Q: What does DFT-r2SCAN give for Rh3Zn5 (Cmmm)?
A: The C11 is 166 GPa, the C12 is 177 GPa, the C13 is 150 GPa, the C22 is 267 GPa, the C23 is 92.4 GPa and the C33 is 275 GPa.

Q: What does DFT-r2SCAN give for Co$_{2}$NiPt (P4/mmm)?
A: The D(E$_{F}$) with spin-orbit interaction is 0.69 per eV per atom and the cohesive energy with SOC is 4.84 eV atom⁻¹.

Task: estimate the DFT-r2SCAN result for Cu2Sb (P4/nmm).
Answer: free-carrier plasma frequency 6.45 eV, v$_{F}$,rms 9.73 ×10⁵ m/s, bulk resistivity × electron mean free path 11.9 ×10⁻¹⁶ Ω m², lowest free-carrier plasma energy 5.63 eV, largest principal value of ω$_{p}$ 6.83 eV and ρλ product along the best axis 10.8 ×10⁻¹⁶ Ω m²

Task: estimate the DFT-r2SCAN result for ScFe$_{4}$B$_{2}$ (Cmmm).
Answer: G 87.5 GPa, E 223 GPa, Poisson's ratio (μ) 0.28, crystal density 6.37 g/cc, bulk modulus 163 GPa and universal elastic anisotropy index 3.9